{"compound": "Ir-Pt compound Ir₃Pt", "space_group": "R3̄m", "system": "(112̄0) facet, film 4.1 angstroms in thickness", "method": "PET-MAD-S 1.6 (machine-learned potential)", "surface energy [J m-2]": 2.69}
{"compound": "MoW3O12", "space_group": "Cm", "method": "hybrid DFT (HSE06)", "remark": "doubtful: it includes the strain energy of another functional's geometry", "E_mix (ref. MoO₃ and WO₃, both P21/m) [meV atom⁻¹]": 0.877}
{"compound": "RbH₂OF", "space_group": "Pnma", "system": "(010) facet, film 4.1 angstroms in thickness", "method": "BLYP", "remark": "doubtful: it includes the strain energy of another functional's geometry", "surface energy [J m-2]": 0.14}
{"compound": "lutetium copper oxide (LuCu₆O₈)", "space_group": "Fm3̄m", "method": "DFT (r2SCAN)", "electronic DOS in a window of about ±0.4 eV centered on the Fermi energy [states/eV per atom]": 0.431}
{"compound": "Ca-Ag-Ga compound Ca₂AgGa₅", "space_group": "P2₁/m", "system": "neutral Ag vacancy (VAg), 32-site supercell", "method": "hybrid DFT (HSE06)", "electronic DOS in a window of about ±0.4 eV centered on the Fermi energy [states/eV per atom]": 0.266}
{"compound": "AcOCl", "space_group": "P4/nmm", "method": "hybrid DFT (HSE06)", "calculated energy band gap [eV]": 5.87}
{"compound": "rubidium strontium tin telluride (Rb₂SrSnTe₄)", "space_group": "I4̄2m", "method": "DFT-PBEsol", "remark": "without LO-TO splitting", "maximum zone-center phonon frequency (no LO-TO splitting) [cm⁻¹]": 175}
{"compound": "Ag₂AsS₃", "space_group": "Imm2", "system": "(010) facet, film 17.1 angstroms in thickness", "method": "PET-OMAD-S (machine-learned potential)", "surface energy [J m-2]": 0.21}